Q: What does hybrid DFT (HSE06) give for Li1 Ni1 O4 V1 (Imma, #74)?
A: The calculated energy gap is 4.23 eV.

Task: estimate the r2SCANh result for Hg2ZnSe3 (Cc).
Answer: calculated energy gap 0.54 eV

Q: What does RPBE give for a (111)-oriented eta-Mo4Ni2C surface (slab: large)?
A: The hydrogen adsorption energy calculated with the RPBE functional is -0.68 eV.

Task: estimate the hybrid DFT (HSE06) result for ordered PtSe0.5S0.5 (P-4m2, #115).
Answer: calculated minimum direct band gap 1.48 eV and calculated Eg^SOC 1.39 eV

Task: estimate the DFT (r2SCAN) result for antiperovskite Mg3SbN.
Answer: formation energy of the most stable exchange antisite pair 6.62 eV

Task: estimate the DFT (r2SCAN) result for As1 C2 In1 Nb4 (P-6m2, #187).
Answer: total magnetic moment per atom 0.00 μB/atom

Q: What does DFT (r2SCAN) give for Cu1 In1 S1 Te1 (Cc, #9)?
A: The total magnetic moment per atom is 0.00 μB/atom.

Task: estimate the r2SCAN+rVV10 result for the (101) surface of Nd5Te7 (C2/m).
Answer: surface energy γ 0.55 J m-2

Task: estimate the DFT (r2SCAN) result for ordered Hf0.5Zr0.5Re (Fm-3m, #225).
Answer: total magnetic moment per atom 0.00 μB/atom

Task: estimate the DFT (r2SCAN) result for Zr2Ti2Co2Ga5 (P2/m).
Answer: bulk modulus K 121 GPa

Task: estimate the DFT (r2SCAN) result for As2 Cu1 Y1 (P4/nmm, #129).
Answer: elongation of the Wulff shape 1, equilibrium crystal shape (ECS) flatness 1.03, average surface energy of the equilibrium crystal shape 0.938 J m-2, formation energy of a 5 nm nanoparticle -0.791 eV atom⁻¹ and equilibrium morphology sphericity 0.93

Task: estimate the an estimate of Ce³⁺'s light (r2SCAN+U ΔSCF and a learned potential's force constants, scaled to measurement) result for Ca2YSbO6 (P21/c).
Answer: estimated Eem (Ce³⁺, 5d→4f) 2.45 eV

Task: estimate the DFT (r2SCAN) result for the (201) surface of Ti2MoGe2 (P4/mbm).
Answer: surface energy γ 1.91 J m-2

Task: estimate the DFT (r2SCAN) result for Ir2 O6 Pb1 (P-31m, #162).
Answer: bulk modulus K 95 GPa

Q: What does r2SCAN+rVV10 give for Ba2PrRuO6 (C2/m)?
A: The formation energy per atom is -2.70 eV atom⁻¹.

Task: estimate the HSE06+D3 result for Pb1 S2 Sn1 (Pmn21, #31).
Answer: formation energy per atom -0.56 eV atom⁻¹

Q: What does r2SCAN, harmonic give for cubic CaSiO3 perovskite?
A: The lowest Γ-point optical phonon frequency (r2SCAN, negative if imaginary) is 234 cm⁻¹, the r2SCAN maximum zone-center phonon frequency without the nonanalytic correction is 738 cm⁻¹, the lowest phonon frequency at cell-doubling wave vectors from r2SCAN (negative values denote imaginary modes) is -99 cm⁻¹, the r2SCAN most negative phonon frequency (0 if no imaginary modes) is -99 cm⁻¹, the upper limit of the r2SCAN phonon spectrum is 930 cm⁻¹ and the r2SCAN octahedral tilt mode frequency (negative if imaginary) is -99 cm⁻¹.

Q: What does DFT (r2SCAN) give for Cr1 Cu8 S8 Se4 Sn3 (Cm, #8)?
A: The total magnetic moment per atom is 0.00 μB/atom.

Q: What does r2SCAN+rVV10 give for Gd1 Ir1 Sb1 (Pnma, #62)?
A: The crystal density is 12.25 g cm⁻³, the decomposition energy (negative if stable) is -22 meV per atom, the cohesive energy (E_coh) is 5.87 eV atom⁻¹ and the N(EF) is 0.43 per eV per atom.

Q: What does r2SCAN+U give for As2 Ba1 Li1 Ni1 O8 (P1, #1) (remark: the magnetic order is undecided)?
A: The total magnetic moment per atom is 0.08 μB/atom.

Q: What does DFT (PBEsol) give for Fe3AlSi2 (P4/mmm)?
A: The formation energy per atom is -0.58 eV atom⁻¹.

Q: What does DFT (r2SCAN) give for Ir2 Nb1 Ti3 (P4mm, #99)?
A: The G is 89 GPa and the tensile modulus is 234 GPa.

Task: estimate the DFT (r2SCAN) result for Mn3As2 (C2/m).
Answer: volume per atom 17.1 Å3/atom

Experimentally, La (P63/mmc) has a work function of 3.3 eV (thermal work function).
Q: What does r2SCAN+rVV10 give for a (331)-oriented fcc La surface (Fm-3m, #225)?
A: The E_vac − EF is 3.02 eV.